Calculated properties

AlCuZr in No. 74, [010] axis strained uniaxially by +3% by PBEsol => near-Fermi-level density of states (DOS, window half-width ≈ 0.2 eV) 1.141 states/eV per atom, elastic strain energy 8.763 meV atom⁻¹, σ_uniaxial (tensile > 0) 5.753 GPa